Task: estimate the r²SCAN result for monoclinic Zr₄BTe₄ [C2/m].
Answer: average DOS within approximately ±0.4 eV of the Fermi level 0.339 states/eV per atom

Task: estimate the HSE result for monoclinic Zr₈C₄O₃ [C2/m].
Answer: average DOS within approximately ±0.4 eV of the Fermi level 0.271 states/eV per atom